When Bi2 Cu1 S5 Sc1 in Cmc2₁, no. 36 is calculated with DFT-r2SCAN, the hole polaron mass is 1.5 m_e.

When Al2 S2 Te1 in I4₁md, no. 109 is calculated with DFT-r2SCAN, the powder d is 1.21 pm/V, the largest d with pump and harmonic polarised alike is 1.33 pm/V and the Miller ratio is 0.016 pm/V.

When Au2 Fe1 Pt1 in P4mm, no. 99 is calculated with r2SCAN with spin–orbit coupling, the orbital moments (spins along c, Fe) is 0.049 μB, the orbital moments (spins along c, Pt) is 0.062 μB, the orbital moments (spins along a, Fe) is 0.038 μB and the orbital moments (spins along a, Pt) is 0.083 μB.

When Y₂SiO₅(−111) with a Zn(0001) overlayer is calculated with r2SCAN+rVV10 (remark: this method failed a lab check: a work of adhesion's change between two substrates), the contact angle is 82 degrees.

We ran r2SCAN+rVV10 with HSE06 band edges on the cubic Bi₄Si₃O₁₂(100)/tetragonal NiSi₃P₄(100) heterojunction (remark: this method missed its lab check) and found that its conduction offset (film less substrate) is 1.61 eV.

We ran r2SCAN+rVV10 shifted to the HSE06 gap on Ca2 Sn1 Te3 in Immm, no. 71 and found that its refractive index at 589 nm is 2.97.

We ran DFT-r2SCAN on Ga2 Ir1 Sr1 in Pmmn, no. 59 and found that its quadrupole coupling size (Ir) is 133 MHz and its highest NQR line (Ir) is 67.4 MHz.

We ran DFT-r2SCAN on BaPtSi4 in C2/m and found that its field gradient Vzz (Pt) is 6.99 ×10²¹ V/m² and its field gradient's asymmetry (Pt) is 0.44.

We ran r2SCAN+rVV10 with HSE06 band edges on the cubic PbTiO₃(110)/orthorhombic FeSe₂(101) heterojunction and found that its valence offset (film less substrate) is -1.85 eV and its conduction offset (film less substrate) is -0.72 eV.

We ran HSE06 with spin–orbit coupling on negative charge carriers (e⁻) in Bi4 Ge1 Te7 in P-3m1, no. 164 and found that its highest power factor over relaxation time (with a coefficient of at least 100 microvolt per K, 300 K) is 1.8 ×10¹⁰ W/(m K² s), its highest power factor over relaxation time (with a coefficient of at least 100 microvolt per K, 600 K) is 7.3 ×10¹⁰ W/(m K² s) and its highest power factor over relaxation time (with a coefficient of at least 100 microvolt per K, 900 K) is 13 ×10¹⁰ W/(m K² s).

We ran DFT-r2SCAN on Y(SeO3)2 in P21/c and found that its rms displacement at 298 K (O, a) is 0.114 Å, its rms displacement at 298 K (O, b) is 0.115 Å and its rms displacement at 298 K (O, c) is 0.121 Å.

We ran r2SCAN+rVV10 on Cl10 La6 Tc1 in P1, no. 1 and found that its electrons per atom (filled shells, La 5d) is 1.7, its band centre from the valence band top (filled shells, La 5d) is -3.27 eV, its electrons per atom (filled shells, La 4f) is 0.2, its band centre from the valence band top (filled shells, La 4f) is -2.80 eV, its electrons per atom (filled shells, Tc 4d) is 6.1 and its band centre from the valence band top (filled shells, Tc 4d) is -1.77 eV.

We ran r2SCAN with spin–orbit coupling on Ni4Pt3 in R3 and found that its magnetic anisotropy constant is -0.68 MJ/m³ and its magnetic anisotropy energy is -0.095 meV per magnetic atom.

We ran DFT-r2SCAN on Nb2AuSn in I4/mmm and found that its quadrupole coupling size (Au) is 302 MHz and its highest NQR line (Au) is 151 MHz.

We ran DFT-r2SCAN on Ba2Mg3Zn2 in C2/m and found that its plasma frequency is 3.66 eV, its rms Fermi velocity is 4.88 ×10⁵ m/s, its resistivity times mean free path is 20.5 ×10⁻¹⁶ Ω m², its lowest plasma frequency is 2.59 eV, its highest plasma frequency is 4.54 eV and its resistivity times mean free path along best axis is 14.5 ×10⁻¹⁶ Ω m².

When Au2 Ca2 In1 in Immm, no. 71 is calculated with DFT-r2SCAN, the field gradient Vzz (Au) is 25.0 ×10²¹ V/m² and the field gradient's asymmetry (Au) is 0.38.

When Cl6 Li1 Os1 Rb1 in P312, no. 149 is calculated with r2SCAN+rVV10, the quadrupole coupling size (Li) is 0.017 MHz, the field gradient Vzz (Os) is -40.4 ×10²¹ V/m², the field gradient's asymmetry (Os) is 0.00, the quadrupole coupling size (Os) is 839 MHz and the highest NQR line (Os) is 420 MHz.

When the La_{Ba} defect in B1 Ba2 Br1 O3 in P-3m1, no. 164 (site 2d at 1/3 2/3 0.07, in the growth that favours it most) is calculated with r2SCAN with HSE06 band edges (remark: further charges may be stable), the formation energy with Fermi level in mid gap is -0.44 eV.

When the V_{B} defect in B2 C2 Mg1 in Cmce, no. 64 (site 8f at 0 0.09 0.22) is calculated with DFT-HSE06 (remark: further charges may be stable), the transition level above valence band (-2/-3) is 1.68 eV and the transition level below conduction band (-2/-3) is 0.22 eV.

When Ba1 Bi1 Fe1 O6 Sr1 in F-43m, no. 216 is calculated with r2SCAN with spin–orbit coupling, the orbital moments (spins along c, Fe) is 0.016 μB.

When N3 Y1 Zn3 in P6₃/mmc, no. 194 is calculated with HSE06 with spin–orbit coupling, the undoped carriers of each sign (900 K) is 3.8e+14 per cm³.

We ran DFT-r2SCAN on Ca1 Fe1 O4 Sr1 in I4mm, no. 107 and found that its Curie temperature is 278 K, its mean field temperature is 961 K and its Curie Weiss temperature is 961 K.

When PdSn4 on Si(001) is calculated with DFT-r2SCAN, the interface energy is 0.49 J/m².

When Ba1 Be2 F8 Mn1 in C2/m, no. 12 is calculated with r2SCAN with spin–orbit coupling, the magnetic anisotropy constant is 0.0076 MJ/m³ and the magnetic anisotropy energy is 0.0080 meV per magnetic atom.